Computed values

| Compound | Functional | Remark | Surface reaction energy ΔE, each adsorbate in its own cell [eV] |
|---|---|---|---|
| reaction of adsorbed cyclo[CH(O)CH2CH2CHCHCH2CH2CH] with adsorbed O to adsorbed cyclo[CCH(O)CH2CH2CHCHCH2CH2] and OH on Rh(100) | optB88-vdW//rev-vdW-DF2 | not checked against measurements | -0.71 |